According to r²SCAN on HSE06 geometries, the Ir_Al defect in AlN (charge state -1, total spin 3/2, approximate point group C3v) has a total spin population on the Al atoms of 0.23 electrons, a total spin population on the Ir atoms of 1.87 electrons and a total spin population on the N atoms of 0.90 electrons. According to DD-PBE0 on HSE06 geometries, the Mo_Al defect in α-Al₂O₃ (space group R3̄c, no. 167) (0 charge state, S = 3/2, symmetry close to C3) has a total spin population on the Al atoms of 0.05 electrons, a total spin population on the Mo atoms of 2.40 electrons and a total spin population on the O atoms of 0.55 electrons. At the PBEsol on HSE06 geometries level, the Al_Zr-Hᵢ complex in ZrHfO₄ (space group Pc, no. 7) (polar orthorhombic phase, alternating Hf/Zr (001) layers, charge state +1, S = 1/2, approximately C1 symmetry) (remark: a lower, rearranged state exists) shows a total spin population on the Al atoms of 0.00 electrons, a total spin population on the H atoms of 0.00 electrons, a total spin population on the Hf atoms of -0.01 electrons, a total spin population on the O atoms of 1.02 electrons and a total spin population on the Zr atoms of -0.01 electrons.